We ran RS-DDH on AgBC4N4 [P-43m, no. 215] (uniaxially strained by +2.25% along [111]) and found that its calculated band gap Eg is 8.11 eV. When HfSeH2 [R3m] is calculated with PET-OMAD-S (machine-learned potential), the incompressibility is 124 GPa. When W2V2SSe7 [P3m1] is calculated with PBEsol+SOC, the calculated band gap Eg is 0.00 eV. When La3Si2N3O4 [I-4m2] is calculated with PBEsol, the modulus of rigidity (Hill average) is 108.8 GPa, the VRH Young's modulus is 275.5 GPa, the stiffness matrix element C11 is 325.9 GPa, the stiffness matrix element C12 is 177.9 GPa and the stiffness matrix element C13 is 143.3 GPa. We ran PBEsol+U on MgCdZnO3 [P-3m1, no. 164] (uniaxially strained by -2% along [0001]) and found that its calculated band gap Eg is 1.25 eV. We ran HSE06 on Na2Al2PoTe3 [Fmm2] and found that its calculated band gap Eg is 1.89 eV. When HgMg2S2Se [R3m, no. 160] is calculated with HSE06, the ρ is 4.362 g/cm3, the mean nearest-neighbour distance is 2.506 angstrom and the mean nearest-neighbour (NN) distance of magnesium for a coordination number of 4 is 2.497 angstrom. When Na2CuSbS4 [I-42m, no. 121] is calculated with HSE06, the length of lattice vector a is 5.519 angstrom, the c-axis lattice parameter is 12.98 angstrom, the ρ is 3.021 g/cm3 and the mean nearest-neighbour distance is 2.451 angstrom. We ran LDA on YRuGa5 [P4/mmm, no. 123] and found that its DOS near EF (about ±0.2 eV) is 0.319 states/eV per atom. We ran r²SCAN on epsilon-Ti2N [P42/mnm, no. 136] (uniaxially strained by -1.5% along [110]) (remark: without LO-TO splitting) and found that its highest phonon wavenumber at q = 0 (without LO–TO splitting) is 652 cm⁻¹. When SrPbHf2S4O2 [Imm2, no. 44] is calculated with r²SCAN (remark: doubtful: the cell and its end members may not have kept one structure), the excess enthalpy over a mechanical mixture of Imm2 SrPbHf2O6 and Imm2 SrPbHf2S6 is 4.045 meV per atom. We ran r²SCAN+D3(BJ) on β1-Cu3Al [Fm-3m] (+1.5% uniaxial strain along [111], other dimensions held) and found that its DOS near EF (about ±0.2 eV) is 0.254 states/eV per atom, its average vF is 12.22 10⁵ m/s, its energy relative to the unstrained structure is 2.586 meV per atom and its uniaxial stress (+ tensile, − compressive) is 4.665 GPa. When Be3CdTe4 [P-43m, no. 215] (cell parameters taken from Be3ZnTe4) is calculated with r²SCAN, the lowest optical phonon frequency at Γ (imaginary shown as negative) is 63.54 cm⁻¹. We ran PBEsol on Ti4N [Pm-3m, no. 221] (cell parameters taken from Zr4N) and found that its net magnetic moment μ is 0.00 μ_B/atom. When Au3NbSe2Te2 [Cmm2] is calculated with r²SCAN, the lowest optical phonon frequency at Γ (imaginary shown as negative) is 31.61 cm⁻¹, the average electronic part of the relative permittivity is 8.758 and the orientationally averaged refractive index in the long-wavelength limit is 2.959. When BaMgCuAs2 [I-4m2] is calculated with r²SCAN+SOC, the formation enthalpy is -0.82 eV atom⁻¹.